{"formula": "rutile GeO2", "sg": "P42/mnm", "case": "temperature: 300, bands: hse06, carriers: electrons, doping: 19", "xc": "phonons at Γ and the response to a field (r²SCAN)", "static dielectric constant ε_s (AMSET input)": 12.9, "effective polar-optical-phonon (POP) energy [meV]": 83}
{"formula": "Ag2ZnSiTe4", "sg": "I-4", "case": "temperature: 300, bands: hse06, carriers: electrons, doping: 19", "xc": "phonons at Γ and the response to a field (r²SCAN+rVV10)", "static dielectric constant ε_s (AMSET input)": 11.1, "effective polar-optical-phonon (POP) energy [meV]": 21}
{"formula": "BiRhTe", "sg": "P213", "case": "temperature: 600, bands: hse06, carriers: electrons, doping: 19", "xc": "phonons at Γ and the response to a field (r²SCAN)", "static dielectric constant ε_s (AMSET input)": 41.4, "effective polar-optical-phonon (POP) energy [meV]": 20}
{"formula": "BiCd2SbI4", "sg": "P2/m", "case": "temperature: 600, bands: hse06, carriers: electrons, doping: 19", "xc": "phonons at Γ and the response to a field (r²SCAN+rVV10)", "static dielectric constant ε_s (AMSET input)": 11.1, "effective polar-optical-phonon (POP) energy [meV]": 14}
{"formula": "BaSrHgSn", "sg": "P4/nmm", "case": "temperature: 300, bands: hse06, carriers: holes, doping: 19", "xc": "phonons at Γ and the response to a field (r²SCAN)", "static dielectric constant ε_s (AMSET input)": 62.0, "effective polar-optical-phonon (POP) energy [meV]": 11}
{"formula": "KMo2O4", "sg": "P1", "case": "temperature: 900, bands: hse06, carriers: electrons, doping: 19", "xc": "phonons at Γ and the response to a field (r²SCAN)", "static dielectric constant ε_s (AMSET input)": 66.3, "effective polar-optical-phonon (POP) energy [meV]": 41}
{"formula": "NaAlSn5", "sg": "P21", "xc": "phonons at Γ and the response to a field (r²SCAN+rVV10)", "static dielectric constant ε_s (AMSET input)": 20.5, "effective polar-optical-phonon (POP) energy [meV]": 10}
{"formula": "beta-PtI2", "sg": "P2_1/c", "xc": "phonons at Γ and the response to a field (r²SCAN)", "static dielectric constant ε_s (AMSET input)": 7.9, "effective polar-optical-phonon (POP) energy [meV]": 7}
{"formula": "RaBa2SrCe3ThAs8", "sg": "C2/m", "case": "temperature: 600, bands: hse06, carriers: holes, doping: 19", "xc": "phonons at Γ and the response to a field (r²SCAN+rVV10)", "static dielectric constant ε_s (AMSET input)": 29.0, "effective polar-optical-phonon (POP) energy [meV]": 23}
{"formula": "CuCdAuSiTe4", "sg": "I-4", "case": "temperature: 600, bands: hse06, carriers: electrons, doping: 19", "xc": "phonons at Γ and the response to a field (r²SCAN+rVV10)", "static dielectric constant ε_s (AMSET input)": 15.4, "effective polar-optical-phonon (POP) energy [meV]": 12}
{"formula": "SnGeTe2", "sg": "R3m", "case": "temperature: 300, bands: hse06, carriers: holes, doping: 19", "xc": "phonons at Γ and the response to a field (r²SCAN+rVV10)", "static dielectric constant ε_s (AMSET input)": 157.8, "effective polar-optical-phonon (POP) energy [meV]": 17}
{"formula": "CsBiSb", "sg": "C2/m", "case": "temperature: 600, bands: hse06, carriers: holes, doping: 19", "xc": "phonons at Γ and the response to a field (r²SCAN+rVV10)", "static dielectric constant ε_s (AMSET input)": 12.7, "effective polar-optical-phonon (POP) energy [meV]": 7}
{"formula": "AgCuB2Se4", "sg": "I-4", "case": "temperature: 900, bands: hse06, carriers: electrons, doping: 19", "xc": "phonons at Γ and the response to a field (r²SCAN)", "static dielectric constant ε_s (AMSET input)": 10.2, "effective polar-optical-phonon (POP) energy [meV]": 32}
{"formula": "Ag2GaBO4", "sg": "I-4", "xc": "phonons at Γ and the response to a field (r²SCAN)", "static dielectric constant ε_s (AMSET input)": 11.1, "effective polar-optical-phonon (POP) energy [meV]": 48}
{"formula": "BaMg2Sb2", "sg": "P-3m1", "case": "temperature: 300, bands: hse06, carriers: electrons, doping: 19", "xc": "phonons at Γ and the response to a field (r²SCAN)", "static dielectric constant ε_s (AMSET input)": 14.5, "effective polar-optical-phonon (POP) energy [meV]": 21}
{"formula": "SrZn2Sb2", "sg": "Pnma", "case": "temperature: 300, carriers: electrons, doping: 19", "xc": "phonons at Γ and the response to a field (r²SCAN+rVV10)", "static dielectric constant ε_s (AMSET input)": 25.6, "effective polar-optical-phonon (POP) energy [meV]": 16}
{"formula": "GeSi7C8", "sg": "P-4m2", "case": "temperature: 300, carriers: electrons, doping: 19", "xc": "DFT-r2SCAN", "static dielectric constant ε_s (AMSET input)": 9.9, "effective polar-optical-phonon (POP) energy [meV]": 116, "P-wave modulus (AMSET input) [GPa]": 486}
{"formula": "Ag2BeGeTe4", "sg": "I-4", "case": "temperature: 900, bands: hse06, carriers: holes, doping: 19", "xc": "phonons at Γ and the response to a field (r²SCAN)", "static dielectric constant ε_s (AMSET input)": 13.1, "effective polar-optical-phonon (POP) energy [meV]": 20}
{"formula": "Ga2GeS", "sg": "I-42d", "case": "temperature: 900, bands: hse06, carriers: holes, doping: 19", "xc": "phonons at Γ and the response to a field (r²SCAN)", "static dielectric constant ε_s (AMSET input)": 15.3, "effective polar-optical-phonon (POP) energy [meV]": 36}
{"formula": "CdSbP", "sg": "P4_122", "case": "temperature: 600, bands: hse06, carriers: electrons, doping: 19", "xc": "phonons at Γ and the response to a field (r²SCAN)", "static dielectric constant ε_s (AMSET input)": 19.0, "effective polar-optical-phonon (POP) energy [meV]": 13}
{"formula": "Si2TeS", "sg": "Cc", "case": "temperature: 900, bands: hse06, carriers: holes, doping: 19", "xc": "phonons at Γ and the response to a field (r²SCAN+rVV10)", "static dielectric constant ε_s (AMSET input)": 10.7, "effective polar-optical-phonon (POP) energy [meV]": 16}
{"formula": "CaPb4Se5", "sg": "I4/mmm", "case": "temperature: 600, bands: hse06, carriers: holes, doping: 19", "xc": "phonons at Γ and the response to a field (r²SCAN+rVV10)", "static dielectric constant ε_s (AMSET input)": 86.5, "effective polar-optical-phonon (POP) energy [meV]": 19}
{"formula": "CdAs2", "sg": "Pna21", "case": "temperature: 900, bands: hse06, carriers: electrons, doping: 19", "xc": "phonons at Γ and the response to a field (r²SCAN)", "static dielectric constant ε_s (AMSET input)": 12.6, "effective polar-optical-phonon (POP) energy [meV]": 16}
{"formula": "Ba3SiO", "sg": "Pnma", "case": "temperature: 600, bands: hse06, carriers: electrons, doping: 19", "xc": "phonons at Γ and the response to a field (r²SCAN+rVV10)", "static dielectric constant ε_s (AMSET input)": 34.5, "effective polar-optical-phonon (POP) energy [meV]": 27}